Calculated properties

With the study of adsorption in BEEF-vdW (on RPBE's structures), we obtain for the (-111) facet of PdNi7Si8 in P-1, #2 a BEEF-vdW ensemble spread of the H* binding energy of 0.10 eV, a BEEF-vdW ensemble spread of the S* binding energy of 0.13 eV and a BEEF-vdW error estimate for the adsorption energy of hydrogen relative to that of sulfur of 0.18 eV. Calculations on SnSO4 in Pnma, #62 with r2SCAN yield a net spin moment of 0.00 μB per atom. With r2SCAN, we obtain for Sr26Zn12HfO40 in Cm an E_form of -2.52 eV per atom. In the lab, CdSiP2 (chalcopyrite, I-42d) shows a hole mass of 0.7 m_e. With HSE06 with spin-orbit coupling where it matters, averaged at 300 K, over all directions, we obtain for CdSiP2 in Pna21, #33 (carriers: holes) an average effective mass of holes with the HSE06 hybrid functional of 0.50 m_e. With r²SCAN+U, we obtain for AlFePbCaO5 in P212121, #19 an E_form of -2.42 eV per atom. Calculations on RbLiO in P4/nmm with G₀W₀@r²SCAN yield a theoretical G₀W₀ quasiparticle band gap of 4.47 eV. Calculations on Mg3WO6 in R3 with HSE06 yield an E_form of -2.57 eV per atom. With r²SCAN+rVV10, we obtain for the (0001) facet of Sc2GeSe4 in R-3m, #166 a VBM depth below vacuum of 6.18 eV. Calculations on ZnMg2O3 in Pnma, #62 with r²SCAN+rVV10 yield a density ρ of 4.79 g cm⁻³, an energy relative to competing phases of 22 meV per atom and an atomization energy per atom of 4.86 eV per atom. Calculations on the (311) facet of Ta2BaO6 in Fm-3m, #225 with r2SCAN yield a VBM depth below vacuum of 6.70 eV. With HSE06, we obtain for YTeCl in Pnma, #62 a theoretical direct band gap of 2.46 eV. Calculations on Nd2Ge2O7 in Fd-3m, #227 with HSE06 (remark: 4f levels left out) yield a theoretical bandgap energy of 4.41 eV. Calculations on the V_Cd^{0} defect in CdMgSi2P4 in I-4, #82 with r2SCAN yield a change in total supercell magnetisation on introducing a vacancy of 2 μ_B. Calculations on SnGaS3Cl in R-3, #148 with r²SCAN+rVV10 yield an average volume per atom of 25.2 Å³/atom. With r2SCAN, we obtain for Cr9S14 in P6/m, #175 an average volume per atom of 24.1 Å³/atom. With r2SCAN, we obtain for KSbF6 in Ia-3 an E_form of -2.77 eV per atom.